Formula	Symmetry	Case	Functional	Remark	Result
IrAl2	Fm-3m	+2% uniaxial strain along [111]	LDA	-	density of states within about 0.2 eV of the Fermi level 0.408 states/eV per atom; mean Fermi velocity 8.573 10⁵ m/s; energy relative to the unstrained cell 2.732 meV/atom; uniaxial stress, positive in tension 2.723 GPa
BaCaSnBiO6	F-43m	at 9 GPa	r²SCAN	-	density of states within about 0.2 eV of the Fermi level 0.103 states/eV per atom
As1 Cu3 S4	I-42m	1.5 GPa	PBEsol	-	density of states within about 0.2 eV of the Fermi level 0.145 states/eV per atom
Co1 Ni1 Zn1 Zr1	F222	+3% (110) biaxial strain, out-of-plane dimension fixed	PBEsol	doubtful: it relaxed to a cell whose proportions differ from the given one's by over 8%	density of states within about 0.2 eV of the Fermi level 0.783 states/eV per atom; mean Fermi velocity 3.140 10⁵ m/s; energy relative to the unstrained cell 23.58 meV/atom; mean in-plane stress, positive in tension 9.103 GPa
B4 Nb3 Ta1	Pm-3m	uniaxial strain ε = -1.6% along [110]	PBEsol	-	density of states within about 0.2 eV of the Fermi level 0.217 states/eV per atom; energy relative to the unstrained cell 3.601 meV/atom; uniaxial stress, positive in tension -5.979 GPa
Ag3 Nb4	P6/mmm	-	r²SCAN	-	density of states within about 0.2 eV of the Fermi level 0.897 states/eV per atom; shear modulus (Hill average) 62.70 GPa; Young's modulus (Hill average) 166.7 GPa; elastic constant C11 264.0 GPa; elastic constant C12 140.2 GPa; elastic constant C13 95.83 GPa
SrCaRu2O6	P4/mmm	on the lattice of SrCaSn2O6	WC	-	density of states within about 0.2 eV of the Fermi level 0.441 states/eV per atom; spin polarisation near the Fermi level -5.33 %; largest spin moment on one atom 1.435 μB
Al3 Bi1 Te2	I4/mmm	-	vdW-DF3-opt1	-	density of states within about 0.2 eV of the Fermi level 0.330 states/eV per atom
rhenium hexafluoride (ReF6)	R-3	4 GPa	LDA	-	density of states within about 0.2 eV of the Fermi level 0.933 states/eV per atom; spin polarisation near the Fermi level 94.64 %; largest spin moment on one atom 0.683 μB
Hf3 Ti3 V2	Immm	-	r²SCAN	-	density of states within about 0.2 eV of the Fermi level 1.836 states/eV per atom
Co1 Zn5 Zr1	P4/mmm	-	r²SCAN	-	density of states within about 0.2 eV of the Fermi level 0.595 states/eV per atom
Mo3 Nb4 V2	P-3m1	biaxial ε∥ = -2%, (0001) plane	PBEsol	-	density of states within about 0.2 eV of the Fermi level 0.986 states/eV per atom; mean in-plane stress, positive in tension -3.694 GPa